First-principles data

Task: estimate the HSE result for B₂C₂Mg₃O₁₂Si (space group C2, No. 5).
Answer: computed band gap 6.3 eV

Task: estimate the r²SCAN+rVV10 result for the (133) surface of Al3SbTe3 (space group Amm2).
Answer: surface energy 0.5 J/m²

Q: What does r²SCAN+rVV10 give for InOTi₂ (space group P6₃/mmc, No. 194)?
A: The density is 6.67 g/cm³, the energy above competing phases is 107 meV/atom, the cohesive energy is 5.31 eV/atom and the states at Fermi level is 0.68 per eV per atom.

Q: What does r²SCANh give for Ge₂In₄MgN₈Zn (space group P4̄, No. 81)?
A: The volume is 13 Å³ per atom.

Q: What does r²SCAN+rVV10 give for Al₂GaKP₄Sn (space group P3m1, No. 156)?
A: The formation energy is -0.6 eV per atom.

Q: What does r²SCAN give for Zr3TiN4 (space group Pm-3m)?
A: The computed band gap is 0.0 eV.

Q: What does r²SCAN, for the best-conducting or the mean polarisation give for WC-type CMo (wavelength: 1240, thickness: 10) (remark: above a zero of ε1 at 0.84 eV that is too damped to count)?
A: The energy of the lowest plasmon for the best-conducting or the mean polarisation is 14.92 eV.

Q: What does a fit to the RPA's screening (on r²SCAN's bands) give for Be₂GeN₄Si (space group I4̄2m, No. 121)?
A: The inverse range of the screening is 1.48 Å⁻¹.